{"formula": "HgPbS2", "sg": "P3m1", "xc": "WC", "G_H [GPa]": 13.37, "aggregate Young's modulus Y (VRH) [GPa]": 37.09, "elastic stiffness constant C11 [GPa]": 77.93, "elastic stiffness constant C12 [GPa]": 38.14, "elastic stiffness constant C13 [GPa]": 42.59}